bare GaAs(001)-β2(2×4), reaction Sb(CH3)3(g) → Sb(CH3)2* + CH3* (dissociative adsorption) at the two atoms of one dimer (bare As and bare As), top-layer dimer, 2.55 nm² cell
functional: RPBE//r2SCAN+rVV10
remark: not checked against measurements; the adsorbed state is at another site
E_ads of the unreacted molecule (negative = bound): -0.21 eV